Computed values

At the r2SCAN level, the (110) twin boundary of MnP-structure NiSi doped with F on an interstitial site (solute coverage of one atom per 0.68 nm²) (remark: not checked against measurements) shows a segregation energy from an interstitial site in bulk NiSi (negative if bound) (most stable site) of -0.85 eV.

According to r²SCAN+rVV10 on r²SCAN geometries, an interstitial Ba atom in organosilicate glass (SiCOH) with CH3:Si = 1:1 (total charge +1, E_F halfway between the band edges, sample mean over cells with the metal at each cell's lowest-energy site) (remark: not checked against measurements; the glass is a bond-switching model) has a solution energy (against bulk Ba) of -0.61 eV and a solution energy (against a free Ba atom) of -2.81 eV.

According to r2SCAN, a Ga atom (with a share of the trapped electrons; neighbours O at 1.88, 1.88 and 1.91 Å; nearest metal Ga at 2.53 Å; 1.62 Å from the defect) at an O vacancy (charge 0; the missing O was bonded to 1 In, 2 Ga and 1 Zn; nearest metals Ga at 1.6 Å, Ga at 1.7 Å, Zn at 1.8 Å, In at 2.8 Å and Ga at 3.2 Å) in amorphous mixed oxide of indium, gallium and zinc in the atomic proportions 1:3:6 (remark: not checked against measurements; a learned potential made the glass; with the core hole its sign may differ) has an initial-state Ga 1s binding-energy shift (relative to its element's mean in the defect-free film) of 0.59 eV and an initial-state Ga 1s binding-energy shift (relative to the same atom without the defect) of 0.16 eV.

According to r2SCAN, a Zn atom (neighbours O at 1.91, 1.93, 2.00 and 2.02 Å; nearest metal Ga at 2.75 Å; 4.55 Å from the defect) at an O vacancy (charge +1; the missing O was bonded to 2 In and 1 Ga; nearest metals Ga at 1.8 Å, In at 2.1 Å, Zn at 3.3 Å, In at 3.5 Å and In at 3.7 Å) in low-density non-crystalline InGaZnO₄ (mass density 4.75 g/cm³) (remark: not checked against measurements; a learned potential made the glass; the isotropic part lacks core polarization; this form is never the stable one in HSE06) has an isotropic ⁶⁷Zn hyperfine coupling of 17.5 MHz, a principal ⁶⁷Zn hyperfine value (smallest in size) of 15.7 MHz, a principal ⁶⁷Zn hyperfine value (middle in size) of 17.2 MHz and a principal ⁶⁷Zn hyperfine value (largest in size) of 19.6 MHz.

At the harmonic transition-state theory on optB88-vdW//rev-vdW-DF2 level, SiHCl* dissociation to SiCl* + H* over the hexagonal MoSi₂(101̄1) surface with Si termination (remark: the same calculation in rev-vdW-DF2 missed its lab check on barriers; an earlier saddle may be higher; no saddle was found on the path) shows a log10 of the forward rate constant in s⁻¹ (200 °C) of 11.5, a log10 of the forward rate constant in s⁻¹ (300 °C) of 11.9, a log10 of the forward rate constant in s⁻¹ (400 °C) of 12.2 and a log10 of the backward rate constant in s⁻¹ (300 °C, per site at unit coverages) of 8.5.

At the ωB97M-V//ωB97X-D3(BJ) level, gaseous WF4(NH2) (name: amidotetrafluorotungsten) shows a W 5d share of the extra electron's orbital in the relaxed anion of 72 %, a F 2p share of the extra electron's orbital in the relaxed anion of 22 %, a share of the extra electron's orbital in the relaxed anion that lies outside the free atoms' occupied shells of 6 % and a root-mean-square radius of the extra electron's orbital in the relaxed anion of 1.3 Å.

According to LDA, monoclinic HfO₂ (P21/c) alloyed with In and Nb at 3.12% and 3.12% of the metal sites, respectively (fully relaxed, single Hf₃₀InNbO₆₄ SQS) (remark: not checked against measurements) has a shortest edge of the pseudocubic cell of 5.047 Å, a middle edge of the pseudocubic cell of 5.141 Å and a longest edge of the pseudocubic cell of 5.213 Å.

At the r²SCAN+rVV10 level, one Co atom on free-standing monolayer 1H-WSe2 with a vacancy of one W and three of its Se neighbours (cut from the upper face) (where it lands from above) shows a Bader charge of Co of 0.27 e, a Hirshfeld moment of Co of 1.22 μB, a net spin moment of 1 μB, a shortest Co-Se distance of 2.37 Å and a shortest Co-W distance of 2.51 Å.

At the r²SCAN with spin–orbit coupling level, WBe12 in I4/mmm (r2SCAN structure) shows a product ρλ of resistivity and mean free path (constant mean free path, along a) of 30.8 ×10⁻¹⁶ Ω m², a product ρλ of resistivity and mean free path (constant mean free path, along c) of 17.6 ×10⁻¹⁶ Ω m² and a product ρλ of resistivity and mean free path (constant mean free path, from the conductivity's mean over directions) of 24.7 ×10⁻¹⁶ Ω m².

At the HSE06 level, a Ga vacancy with added H near the interface of amorphous Al2O3 on amorphous InGaZnO4 (2.2 Å into the amorphous InGaZnO4 from interface 1) (remark: one site in one model; includes a wider rearrangement of the stack; the passivant doesn't stay bonded at the defect; its depth differs with its charge; not checked against measurements) shows a passivation reaction energy (negative if exothermic) exchanging atoms with H2 molecules (Fermi level at mid-gap of amorphous InGaZnO4) of -2.35 eV.

At the ωB97M-V/SMD//B3LYP-D4 level, the aqueous reaction H2O2 + Ge(OH)2(SiH3)2 → H2O + Ge(OH)2(SiH3)(OSiH3) (undissociated molecules at 1 mol/L in pure water, no explicit solvent) (remark: checked against only a few measurements) shows a Gibbs energy of reaction at 25 °C of -456.6 kJ/mol and an electronic energy of reaction of -472.5 kJ/mol.

At the r²SCAN+rVV10 level, the reaction Si(nPr)(OMe)3 → Si(nPr)(OMe)2* + OMe* (Si(nPr)(OMe)3 = trimethoxy(propyl)silane) on bare Ru(0001) (1.01 nm² cell) (remark: this method missed its lab check on barriers) shows an activation barrier (from the adsorbed state) of 0.13 eV and a transition-state energy (relative to the separated reactants) of -1.73 eV.

At the transition-state theory with Eckart tunneling on ωB97M-V//ωB97X-D3(BJ) level, the gas-phase reaction SiCl(CH3)3 + Si(OH)(OSiH3)3 → Si(CH3)3(OSi(OSiH3)3) + HCl (second reactant: a molecular model of a lone silanol; surface modeled: silica) (remark: not checked against measurements) shows a log10 of the reaction probability per collision (100 °C, high-pressure limit) of -21.1, a log10 of the reaction probability per collision (200 °C, high-pressure limit) of -18.2, a log10 of the reaction probability per collision (300 °C, high-pressure limit) of -16.3 and a log10 of the reaction probability per collision (400 °C, high-pressure limit) of -15.0.

According to r²SCAN+rVV10, lone lead atom on a free-standing one-layer 1H-WS₂ membrane with a small pore of two neighbouring missing S columns (at its adsorption site) has a Bader charge of Pb of 0.58 e, a Hirshfeld moment of Pb of 0.00 μB, a net spin moment of 0 μB and a shortest Pb-W distance of 2.98 Å.

According to r2SCAN, aluminum in Fm3̄m (tensile axis ∥ [210], all other σ_ij = 0) has a strain energy (at 1% tensile strain) of 0.5 meV/atom, a strain energy (at 2.5% tensile strain) of 3.1 meV/atom, a strain energy (at 5% tensile strain) of 11.8 meV/atom, a strain energy (at 7.5% tensile strain) of 24.4 meV/atom, a strain energy (at 10% tensile strain) of 39.5 meV/atom and a strain energy (at 12.5% tensile strain) of 55.4 meV/atom.

At the PBEsol on HSE06 geometries level, N replacing O in θ-alumina in C2/m (charge +2, spin 1/2, on the O site with 3 Al at a mean 1.83 Å, about C1 symmetry, nucleus: Al with 3 O at 1.72 to 1.75 Å and 1 N at 1.91 Å, 1.91 Å from the atom with the most spin) shows a quadrupole coupling eQVzz/h of ²⁷Al of 8.76 MHz and a net spin on the atom (in its Voronoi cell) of 0.004 electrons.